DFT results

According to PBE0, LiBa23Sr6O30 [P1] (remark: the magnetic order is undecided) has a largest atomic moment of 0.71 μB and a magnetisation of 0.01 T.